Ba<sub>2</sub>Au<sub>3</sub>Sn<sub>4</sub>Bi in P-4m2, No. 115; r²SCAN; real part of the dielectric function at 633 nm: -3.4; ε″(633 nm): 21
Ba<sub>2</sub>Cu<sub>6</sub>P<sub>3</sub> in P-62m, No. 189; r²SCAN; real part of the dielectric function at 633 nm: 8.1; ε″(633 nm): 13
La<sub>2</sub>Pt<sub>4</sub>AgAl<sub>3</sub> in P-4m2, No. 115; r²SCAN; real part of the dielectric function at 633 nm: -5.6; ε″(633 nm): 14
Ca<sub>2</sub>Pd<sub>3</sub>PtGe<sub>4</sub> in P-4m2, No. 115; r²SCAN; real part of the dielectric function at 633 nm: -11; ε″(633 nm): 11
Sc2RhIr in Fm-3m; r²SCAN; real part of the dielectric function at 633 nm: -8.3; ε″(633 nm): 10
EuFe<sub>4</sub>P<sub>12</sub> in Im-3, No. 204; r²SCAN; real part of the dielectric function at 633 nm: 20; ε″(633 nm): 7.8
CaAg3Rh4O12 in Im-3; r²SCAN; real part of the dielectric function at 633 nm: 5.8; ε″(633 nm): 11
MgRh3Sn2 in Cmmm; r²SCAN; real part of the dielectric function at 633 nm: 2.3; ε″(633 nm): 14
Sr2ZrIrO6 in Fm-3m; r²SCAN; real part of the dielectric function at 633 nm: 4.0; ε″(633 nm): 0.06
PtAgAu2 in Cm; r²SCAN; real part of the dielectric function at 633 nm: -7.8; ε″(633 nm): 15
Sr<sub>3</sub>TcN<sub>3</sub> in R-3, No. 148; r²SCAN; real part of the dielectric function at 633 nm: 3.5; ε″(633 nm): 4.8
LaPtGe3 in I4mm; r²SCAN; real part of the dielectric function at 633 nm: 1.9; ε″(633 nm): 29